DFT results

Compound; Symmetry; Case; Functional; Work function [eV]
CoNiSi4; P4/mmm; (101) facet, 12.3 Å thick film; DFT (PBEsol); 4.96
CaAg; Cmcm; (010) facet, 11.4 Å thick film; DFT (LDA); 1.88
TiGeSi; C2/c; (100) facet, 10.6 Å thick film; DFT (PBEsol); 4.29
NiCu5; P4/mmm; (110) facet, 3.6 Å thick film; rSCAN; 4.92